DFT results

Crystal & Case & Method & Remark & Isotropic ¹³C hyperfine coupling constant [MHz] & Dipolar ¹³C hyperfine coupling constant T (A∥ = a$_{iso}$ + 2T) [MHz] \\
\hline
4H-SiC & $\mathrm{Fe_{Si}}$ defect, 4H polytype, charge 0, spin 2, on the hexagonal site of Si, about Cs symmetry, nucleus: C with 3 Si at 1.85 to 1.86 Å and 1 Fe at 1.98 Å, 1.98 Å from the atom with the most spin & r2SCAN on HSE06 geometries & in a test radical the isotropic part was over 25% off the all-electron value & 9.03 & 4.34 \\